First-principles data

compound & system & method & remark & result \\
\hline
Ti(C5Me5)(OMe)3 adsorbed on bare C54-TiSi2(001) & not dissociated, surface concentration 0.64E14 cm-2 & r²SCAN+rVV10 & partly dissociated, with a bond stretched by over 18%; the thin slab distorts; the surface is metastable, as it has a lower form & adsorbate charge state from Bader charge analysis (net charge, electron gain negative) -0.57 e; work function change upon adsorption -0.62 eV \\
Cl2 on NH2/H-terminated Si(100)-(2×1), one of each per dimer, with the NH2 groups all on one side of the dimer row & not dissociated, surface concentration 0.85E14 cm-2 & r²SCAN+rVV10 & at best metastable, as a reacted form is lower in r2SCAN+rVV10 & adsorbate charge state from Bader charge analysis (net charge, electron gain negative) -0.30 e; adsorption-induced change in vacuum level, ΔE_vac 0.80 eV \\
adsorbed SiBr4 on bare Co(0001) & not dissociated, surface concentration 1.19E14 cm-2 & r²SCAN+rVV10 & at best metastable, as a reacted form is lower in r2SCAN+rVV10 & adsorbate charge state from Bader charge analysis (net charge, electron gain negative) -0.05 e; work function change upon adsorption -1.03 eV; modulus of the adsorbate's Hirshfeld-projected spin magnetic moment 0.07 μ_B \\
RhH adsorbed on Rh(111) & - & rev-vdW-DF2 & - & sum of net atomic Bader charges over the adsorbate -0.03 e; change in work function due to adsorption of one adsorbate per 1.01 nm² -0.39 eV; maximum harmonic vibrational wavenumber of the adsorbate 1434 cm-1 \\
acetone adsorbed on amorphous Al2O3 with 7.2 OH per nm² & not dissociated, surface concentration 0.90E14 cm-2 & r²SCAN+rVV10 & one small patch, and a learned potential made the glass; the surface is metastable, as it has a lower form & adsorbate charge state from Bader charge analysis (net charge, electron gain negative) -0.01 e; adsorption-induced change in vacuum level, ΔE_vac -1.00 eV \\
CH/CoSi(100) adsorption system (Co/Si-terminated, precovered with 12.8 Si atoms nm⁻²) & lateral cell area: 1.17 nm² & rev-vdW-DF2 & - & sum of net atomic Bader charges over the adsorbate -1.72 e; adsorption-induced work function change 0.05 eV; maximum harmonic vibrational wavenumber of the adsorbate 3098 cm-1 \\
CO adsorbed at the bare (110) facet of In0.5Ga0.5As & not dissociated, surface concentration 0.69E14 cm-2 & r²SCAN+rVV10 & the alloy is an ordered stand-in & adsorbate charge state from Bader charge analysis (net charge, electron gain negative) -0.05 e; adsorption-induced change in vacuum level, ΔE_vac -0.15 eV \\
NH2* on (CH3)3CN-precovered Mo(110), 2.9 (CH3)3CN nm⁻² & lateral cell area: 1.75 nm² & rev-vdW-DF2 & - & sum of net atomic Bader charges over the adsorbate -0.53 e; adsorption-induced work function change -0.09 eV; maximum harmonic vibrational wavenumber of the adsorbate 3420 cm-1 \\
Ta(NMe2)5 adsorbed on bare α-quartz SiO2(0001), closed by siloxane bridges & coverage 0.70 per nm², intact & r²SCAN+rVV10 & - & adsorbate charge state from Bader charge analysis (net charge, electron gain negative) 0.02 e; adsorption-induced change in vacuum level, ΔE_vac -0.13 eV \\
H2 on Al/Sc-terminated Al3Sc(111) with 13.8 preadsorbed Al atoms/nm² & lateral cell area: 1.16 nm² & rev-vdW-DF2 & - & sum of net atomic Bader charges over the adsorbate -0.02 e; adsorption-induced work function change -0.01 eV; maximum harmonic vibrational wavenumber of the adsorbate 4269 cm-1 \\
adsorbed CH3C(O)2CHC(CH3)O on Cu(111) & - & rev-vdW-DF2 & - & sum of net atomic Bader charges over the adsorbate -1.66 e; change in work function due to adsorption of one adsorbate per 0.9 nm² -0.47 eV; maximum harmonic vibrational wavenumber of the adsorbate 3092 cm-1 \\
atomic Br adsorbed on bare cubic TaN(100), distorted & 0.65/nm² coverage & r²SCAN+rVV10 & the thin slab distorts; the surface is metastable, as it has a lower form & adsorbate charge state from Bader charge analysis (net charge, electron gain negative) -0.65 e; work function change upon adsorption 0.48 eV; modulus of the adsorbate's Hirshfeld-projected spin magnetic moment 0.00 μ_B \\